Crystal	Symmetry	Functional	Remark	Result
tetragonal Zr2N2O	I4/mmm	TASK	doubtful	directionally averaged hole effective mass (harmonic mean) 0.743 m0
orthorhombic CaBa2F6	Immm	MS0	doubtful	directionally averaged hole effective mass (harmonic mean) 4.565 m0
hexagonal Al3AsSb2	P6_3mc	PBEsol	-	directionally averaged hole effective mass (harmonic mean) 0.214 m0; isotropic shear modulus μ (Hill approximation) 30.45 GPa; VRH-averaged elastic modulus E 77.74 GPa; elastic tensor component C11 102.1 GPa; elastic tensor component C12 39.21 GPa
monoclinic SnTi2Sr2O8	C2/m	PBEsol	doubtful	directionally averaged hole effective mass (harmonic mean) 1.732 m0